Simulation summary

With PBEsol, we obtain for a neutral N-site vacancy (V(N)) (site 2 of 12) in In4YGaAl6N12 (P1, No. 1) (periodic cell with 24 atoms) a mean outward shift of the defect site's first shell of neighbours of -0.005 Å and a largest shift of a host atom of 0.217 Å.
Calculations on a neutral Se-site vacancy (V(Se)) in ullmannite-type PdSbSe (periodic cell with 24 atoms) with PBEsol yield a mean outward shift of the defect site's first shell of neighbours of -0.110 Å and a largest shift of a host atom of 0.508 Å.
Calculations on a neutral Zn-on-Mg antisite in MgZn2O3 (P63mc) (48-atom cell) with r2SCAN yield a mean outward shift of the defect site's first shell of neighbours of 0.013 Å and a largest shift of a host atom of 0.021 Å.
With PBE, we obtain for neutral antisite Be on the P sublattice (Be(P)) (site 3 of 3) in Li3AgBe4P4 (I4mm, No. 107) (periodic cell with 24 atoms) a mean outward shift of the defect site's first shell of neighbours of 0.005 Å and a largest shift of a host atom of 0.535 Å.
Calculations on neutral antisite Ru on the Nb sublattice (Ru(Nb)) in L12 NbRu3 (periodic cell with 32 atoms) with PBE yield a mean outward shift of the defect site's first shell of neighbours of -0.056 Å and a largest shift of a host atom of 0.056 Å.
With r2SCAN+D3(BJ), we obtain for a neutral S-site vacancy (V(S)) (next to 3 Hf) in HfNbS4 (P-3m1, No. 164) (periodic cell with 24 atoms) a mean outward shift of the defect site's first shell of neighbours of -0.002 Å and a largest shift of a host atom of 0.024 Å.
With PBEsol, we obtain for neutral antisite Br on the Cl sublattice (Br(Cl)) in NaAgClBr (R3m, No. 160) (periodic cell with 28 atoms) a mean outward shift of the defect site's first shell of neighbours of 0.070 Å and a largest shift of a host atom of 0.092 Å.
With r2SCAN, we obtain for a neutral Ag vacancy in Nb3Ag (P2/m) (32-atom cell) a mean outward shift of the defect site's first shell of neighbours of -0.038 Å and a largest shift of a host atom of 0.191 Å.
With PBEsol, we obtain for a neutral Si-site vacancy (V(Si)) (site 1 of 4) in ordered Hf0.25Ti0.75Si (Pm, No. 6) (periodic cell with 32 atoms) a mean outward shift of the defect site's first shell of neighbours of -0.025 Å and a largest shift of a host atom of 0.098 Å.
With PBE, we obtain for a neutral Li-site vacancy (V(Li)) (next to 8 Li) in lithium arsenide (Li3As) (Fm-3m, No. 225) (periodic cell with 64 atoms) a mean outward shift of the defect site's first shell of neighbours of -0.183 Å and a largest shift of a host atom of 0.183 Å.
With r2SCAN, we obtain for a neutral O-site vacancy (V(O)) in scandium oxysulfide (Sc2O2S) (P6_3/mmc, No. 194) (periodic cell with 30 atoms) a mean outward shift of the defect site's first shell of neighbours of 0.051 Å and a largest shift of a host atom of 0.069 Å.
With PBEsol, we obtain for neutral antisite Fe on the Ni sublattice (Fe(Ni)) in FeNiB2 (C2/m, No. 12) (periodic cell with 24 atoms) a mean outward shift of the defect site's first shell of neighbours of -0.025 Å and a largest shift of a host atom of 0.059 Å.
With PBEsol, we obtain for a neutral Ti vacancy (14-fold site) in Ti (P6/mmm) (36-atom cell) a mean outward shift of the defect site's first shell of neighbours of 0.007 Å and a largest shift of a host atom of 0.011 Å.
Calculations on a neutral Si vacancy (site 1 of 2) in SnSi3O8 (Immm) (36-atom cell) with r2SCAN yield a mean outward shift of the defect site's first shell of neighbours of 0.165 Å and a largest shift of a host atom of 0.318 Å.
Calculations on a neutral Li-site vacancy (V(Li)) (2-fold site) in LiH2OBr (Cmcm, No. 63) (periodic cell with 40 atoms) with PBEsol yield a mean outward shift of the defect site's first shell of neighbours of 0.225 Å and a largest shift of a host atom of 0.228 Å.
With r2SCAN, we obtain for a neutral Sb vacancy (next to 2 Ga and 2 In) in InGaSb2 (P1) (36-atom cell) a mean outward shift of the defect site's first shell of neighbours of -0.315 Å and a largest shift of a host atom of 1.132 Å.